Computed values

Formula; Space group; Method; Volume [Å³ per atom]
In2PBr; No. 160; PBE+D3(BJ); 32.2